Computed values

## In vacancy with added H near the amorphous Al2O3/amorphous In3GaZn2O8 interface, 2.3 Å from interface 1 on the amorphous In3GaZn2O8 side
HSE06 hybrid DFT results
remark: one site in one model; the glass itself may hold the carrier; the passivant doesn't stay bonded at the defect; this method missed its lab check
Fermi level above the amorphous In3GaZn2O8 VBM at which charge states +1 and 0 have equal formation energy: 1.29 eV

## regular O atom (as a self-trapping site) near the interface of amorphous HfO2 on amorphous In3GaZn2O8, layer: amorphous HfO2, distance from interface 2: 5.3 Å, bonded atoms: 2 Hf
r2SCAN meta-GGA results
remark: one site in one model; one charge is only metastable; the glass itself may hold the carrier; the carrier is trapped on other atoms nearby; the same calculation in HSE06 missed its lab check
Fermi level above the amorphous In3GaZn2O8 VBM at which charge states +1 and 0 have equal formation energy: -0.04 eV